Crystal  Space group  Functional  Remark  Magnetic moment [μB/atom]
GdMnAl4  Pmma  DFT (r2SCAN)  -  0.9
TiV3O6  R3  DFT (r2SCAN)  the magnetic order is undecided  0.0
Ca3HgTi8F40  Cm  PBE0  -  0.0
Dy2RuSi2  C2/m  DFT (r2SCAN)  4f moments left out; the magnetic order is undecided  0.0
CuRh(SO4)2  C2/m  hybrid DFT (HSE06)  -  0.0
Gd2HfN3  P-3m1  DFT (r2SCAN)  the magnetic order is undecided  0.0
In4AsP3  Amm2  DFT (r2SCAN)  -  0.0
Zr2Co3Ge4  Cmce  DFT (r2SCAN)  -  0.0
Ba8Sr7WO4(O2)14  P1  DFT (r2SCAN)  -  0.0
La16VCu15Sb32  I-42m  r2SCAN+rVV10  -  0.0
Ca2PbN2  P4_2/mbc  DFT (r2SCAN)  -  0.0
rock-salt SrO  Fm-3m  DFT (r2SCAN)  -  0.0
RbZnP  P6_3/mmc  DFT (r2SCAN)  -  0.0
Co2TiIn  Fm-3m  DFT (r2SCAN)  -  0.0
AgCuHgSiS4  Pc  DFT (r2SCAN)  -  0.0
Cd31Be8RhTe40  P1  r2SCAN+rVV10  -  0.0
Ti5Si3  I4/mcm  DFT (PBEsol)  -  0.0
(NO2)AsF6  P-1  r2SCAN+rVV10  -  0.0
Y16SiC7S8  P-1  hybrid DFT (HSE06)  -  0.0
Zr10Sn3Sb3  P-62m  r2SCAN+rVV10  -  0.0
CrAl7  Fm-3m  revTPSS  -  0.4
CdHCl3  P2_1/m  r2SCAN+rVV10  -  0.0
Sc5Ru6Sn  Cmmm  DFT (r2SCAN)  -  0.0
AgAlSeS  Cc  r2SCAN+rVV10  -  0.0
Cd3In2S6  P3m1  r2SCAN+rVV10  -  0.0
Dy3Ag4Sn4  Immm  DFT (r2SCAN)  4f moments left out  0.0
CrW17Se36  P-6m2  HSE06+D3  the magnetic order is undecided  0.0
Sr2LaTa3O11  Imm2  DFT (r2SCAN)  -  0.0
Sb2S  Pmmn  optB86b-vdW  -  0.0
Rb2Zn5Sb4  Cmcm  DFT (r2SCAN)  -  0.0
Ag2Al13  P-3m1  DFT (r2SCAN)  -  0.0
Sm2ZnSb4  P-4m2  r2SCAN+rVV10  4f moments left out  0.0